Calculated properties

Formula; Space group; Case; Functional; Result
ordered ZnTe0.25S0.25Se0.5; Cm, No. 8; -1.2% axial strain in the [010] direction; r2SCAN meta-GGA; "longest Se–X distance (X = first-shell neighbor) 2.492 Å; average Poisson strain 0.330 %"
SbSeI; Pnma; +2.25% biaxial strain in the (001) plane; r²SCAN+D3(BJ); "longest Se–X distance (X = first-shell neighbor) 2.826 Å; out-of-plane strain ε_⊥ for the (001) orientation -1.910 %"
PbCd3SeTe3; Pmm2, No. 25; (001) biaxial strain, ε = +0.5%; HSE06 hybrid DFT; "longest Se–X distance (X = first-shell neighbor) 2.932 Å; out-of-plane strain ε_⊥ for the (001) orientation -0.692 %"
TaPtS2Se2; P2/m, No. 10; under 4 GPa; r²SCAN+D3(BJ); "longest Se–X distance (X = first-shell neighbor) 2.580 Å; relative change in volume ΔV/V_0 -7.934 %"
ordered Mg0.5Zn0.5S0.5Se0.5; P2/m, No. 10; under 6 GPa; r2SCAN meta-GGA; "longest Se–X distance (X = first-shell neighbor) 2.630 Å; relative change in volume ΔV/V_0 -6.363 %"
TaCoSe5; Cmcm; +0.75% uniaxial strain along [100]; r²SCAN+rVV10; "longest Se–X distance (X = first-shell neighbor) 2.647 Å; average Poisson strain -0.244 %"
Ti2ZrMoSe8; C2/m, No. 12; (100) biaxial strain, ε = -1.5%; r²SCAN+rVV10; "longest Se–X distance (X = first-shell neighbor) 2.649 Å; out-of-plane strain ε_⊥ for the (100) orientation 0.968 %"
TeSe3O8; Pm, No. 6; -1% axial strain in the [010] direction; r²SCAN+D3(BJ); "longest Se–X distance (X = first-shell neighbor) 1.818 Å; average Poisson strain 0.173 %"
Mg2Pb3S3Se2; Imm2; at 4 GPa; HSE06 hybrid DFT; "longest Se–X distance (X = first-shell neighbor) 2.934 Å; relative change in volume ΔV/V_0 -6.074 %"
C2N2Se; Cmce, No. 64; under 4 GPa; r²SCAN+D3(BJ); "longest Se–X distance (X = first-shell neighbor) 1.845 Å; relative change in volume ΔV/V_0 -19.03 %"
Se (elemental selenium); C2/c, No. 15; under 8 GPa; rev-vdW-DF2; "longest Se–X distance (X = first-shell neighbor) 2.606 Å; relative change in volume ΔV/V_0 -26.13 %"
La4PtSe3; Cmmm, No. 65; -; r2SCAN meta-GGA; longest Se–X distance (X = first-shell neighbor) 3.154 Å
Y7Ni2TeSe; Imm2; -0.5% uniaxial strain along [001]; r2SCAN meta-GGA; "longest Se–X distance (X = first-shell neighbor) 3.177 Å; average Poisson strain 0.135 %"
BiSe2 (bismuth diselenide); C2/m, No. 12; (001) biaxial strain, ε = +1.5%; r²SCAN+D3(BJ); "longest Se–X distance (X = first-shell neighbor) 2.975 Å; out-of-plane strain ε_⊥ for the (001) orientation -1.076 %"
ordered Sn0.25Ge0.75S0.5Te0.25Se0.25; Cm, No. 8; under 1.5 GPa; DFT (PBEsol); "longest Se–X distance (X = first-shell neighbor) 2.955 Å; relative change in volume ΔV/V_0 -2.915 %"
Hg5ZnS4TeSe; Pm; at 1 GPa; r2SCAN meta-GGA; "longest Se–X distance (X = first-shell neighbor) 2.676 Å; relative change in volume ΔV/V_0 -1.732 %"
SrPbGeSe4; Ama2, No. 40; -; r2SCAN meta-GGA; longest Se–X distance (X = first-shell neighbor) 2.377 Å
Cd2Hg4Se3S3; P1, No. 1; -; r2SCAN meta-GGA; longest Se–X distance (X = first-shell neighbor) 2.684 Å
Cd6S2Se3Te; Cm, No. 8; (001) biaxial strain, ε = -0.8%; HSE06 hybrid DFT; "longest Se–X distance (X = first-shell neighbor) 2.684 Å; out-of-plane strain ε_⊥ for the (001) orientation 0.926 %"
Ge3Se2S; Amm2, No. 38; (001) biaxial strain, ε = -1.6%; r²SCAN+rVV10; "longest Se–X distance (X = first-shell neighbor) 2.741 Å; out-of-plane strain ε_⊥ for the (001) orientation 1.018 %"
ordered Hf0.25Ti0.75Se2; C2/m, No. 12; (001) biaxial strain, ε = -0.75%; r2SCAN meta-GGA; "longest Se–X distance (X = first-shell neighbor) 2.687 Å; out-of-plane strain ε_⊥ for the (001) orientation 0.499 %"
Ag2HgSiSe3Te; Cm, No. 8; (010) biaxial strain, ε = +0.75%; HSE06 hybrid DFT; "longest Se–X distance (X = first-shell neighbor) 2.760 Å; out-of-plane strain ε_⊥ for the (010) orientation -0.740 %"
Sc2Se3 (scandium sesquiselenide); Fddd, No. 70; +1.5% axial strain in the [001] direction; r2SCAN meta-GGA; "longest Se–X distance (X = first-shell neighbor) 2.756 Å; average Poisson strain -0.334 %"
BaSnCuSe3; P21/m, No. 11; (010) biaxial strain, ε = -2%; r2SCAN meta-GGA; "longest Se–X distance (X = first-shell neighbor) 2.896 Å; out-of-plane strain ε_⊥ for the (010) orientation 1.373 %"
Ag2CdSiSe2Te2; Fmm2, No. 42; (001) biaxial strain, ε = +1%; HSE06 hybrid DFT; "longest Se–X distance (X = first-shell neighbor) 2.785 Å; out-of-plane strain ε_⊥ for the (001) orientation -1.312 %"
Ti2PtSe6; C2/m, No. 12; under 4.5 GPa; r²SCAN+D3(BJ); "longest Se–X distance (X = first-shell neighbor) 2.531 Å; relative change in volume ΔV/V_0 -9.391 %"
Al5Sb3Se3; Pmm2, No. 25; +0.8% axial strain in the [010] direction; HSE06 hybrid DFT; "longest Se–X distance (X = first-shell neighbor) 2.513 Å; average Poisson strain -0.185 %"
α-germanium(II) selenide; Pnma, No. 62; -0.75% axial strain in the [010] direction; r²SCAN+rVV10; "longest Se–X distance (X = first-shell neighbor) 2.558 Å; average Poisson strain 0.409 %"
RuAsSe; P21, No. 4; (001) biaxial strain, ε = +3%; HSE06 hybrid DFT; "longest Se–X distance (X = first-shell neighbor) 2.635 Å; out-of-plane strain ε_⊥ for the (001) orientation -1.356 %"
Ag2ZnSiSSe3; Cm, No. 8; (001) biaxial strain, ε = +1.2%; r2SCAN meta-GGA; "longest Se–X distance (X = first-shell neighbor) 2.733 Å; out-of-plane strain ε_⊥ for the (001) orientation -1.188 %"
NbMoWSSe5; Cm, No. 8; (001) biaxial strain, ε = +1.2%; r²SCAN+D3(BJ); "longest Se–X distance (X = first-shell neighbor) 2.603 Å; out-of-plane strain ε_⊥ for the (001) orientation -0.528 %"
C18H22Al2O4Se2; P-1, No. 2; under 4 GPa; HSE06+D3; "longest Se–X distance (X = first-shell neighbor) 1.896 Å; relative change in volume ΔV/V_0 -19.40 %"